NiGe (nickel germanide) (No. 62), at the lattice parameters of PtGe by PW91 → N(E) within ~0.4 eV of E_F 0.499 states/eV per atom
WMoN2 (Cc), +1% biaxial strain in the (010) plane by TPSS → N(E) within ~0.4 eV of E_F 0.353 states/eV per atom